DFT results

formula & space group & method & theoretical E_gap [eV] & lab value \\
\hline
InAsO4 & P21/c, #14 & DD-r2SCANH with spin-orbit coupling & 3.4 & - \\
NaLuS2 & R-3m, #166 & HSE06 hybrid DFT & 3.3 & - \\
Na2ZnGeO4 & Pc, #7 & HSE06 hybrid DFT & 4.6 & - \\
BaZn2(AsO4)2 & P21/c, #14 & HSE06 hybrid DFT & 5.2 & - \\
CuZn3InS5 & C2221, #20 & HSE06 hybrid DFT & 2.2 & - \\
Y3AlSe6 & Cmc21, #36 & DD-r2SCANH with spin-orbit coupling & 3.0 & - \\
ordered ZnSiSb0.5As1.5 & C2, #5 & r2SCAN+rVV10 & 1.0 & - \\
SrZrN2 & R-3m & G0W0 with spin-orbit coupling & 1.1 & - \\
LaCuTe2 & P21/c & r2SCAN meta-GGA & 0.9 & - \\
Zr5Al & Cmmm, #65 & r2SCAN meta-GGA & 0.0 & - \\
cubic GaP & - & evGW0 & 2.5 & band gap = 2.26 eV (approximate) \\
Cd4BeTe5 & Imm2, #44 & TASK & 2.3 & - \\